- hexagonal titanium dioxide [P6₂22, No. 180]: rev-vdW-DF2 average electron effective mass 1.18 m_0; vs measured: TiO2 (anatase, I41/amd): electron mass = 1 m_e (smallest effective mass, slightly oxygen-deficient)
- rhombohedral Si₂C₃ [R3m, No. 160], at 4 GPa: DFT (LDA) (remark: doubtful: the cell's symmetry or starting geometry may have kept it from a lower structure) near-Fermi-level density of states (DOS, window half-width ≈ 0.2 eV) 0.137 states/eV per atom